{"compound": "V4CoOs3", "space_group": "Im-3m", "method": "HSE06", "theoretical band gap [eV]": 0.0}
{"compound": "WCo2Al (110)", "space_group": "P4/mmm", "system": "5.7-Å-thick slab", "method": "LDA", "theoretical band gap [eV]": 0.0}
{"compound": "Cu4Al2InGaO8", "space_group": "C2/m", "method": "HSE06", "theoretical band gap [eV]": 2.7}
{"compound": "Nb4W3Mo4", "system": "(110)-cut slab, thickness: approx. 9 Å, indexing: ordered cell", "method": "HSE06", "theoretical band gap [eV]": 0.0}